DFT results

compound, system, method, remark, "disproportionation energy U_eff for 2 D^q → D^(q+1) + D^(q−1), q = +1 [eV]"
interstitial carbon close to the interface of nitridated SiO2 on the polar faces of 4H-SiC, "5.6 Å into the amorphous SiO2 from interface 1, the Si face, (0001), of 4H-SiC against nitrided SiO2, bonded to 1 O + 1 Si at charge +2, bonded to 1 O + 2 Si at charge -1", HSE06, one site in one model; includes a wider rearrangement of the stack; not converged with the cell's size; this method missed its lab check, 0.23